Simulation summary

When a Ga atom (neighbours O at 1.84, 1.86 and 1.89 Å; H at 1.53 Å; nearest metal Zn at 2.85 Å; 1.53 Å from the defect) at an O vacancy holding one H (charge -1; as H on metal; the missing O was bonded to 2 In and 1 Ga; nearest metals In at 1.6 Å, In at 2.0 Å, In at 2.9 Å, In at 3.5 Å and Ga at 3.5 Å) in amorphous InGaZnO4 of low density (5.24 g/cm³) is calculated with HSE06 on r2SCAN geometries (remark: such values missed their lab check; a learned potential made the glass; metals trap two of the electrons, and in HSE06 such forms are almost never as stable as charge +1), the ⁷¹Ga C_Q is -27.5 MHz and the electric field gradient asymmetry parameter is 0.10.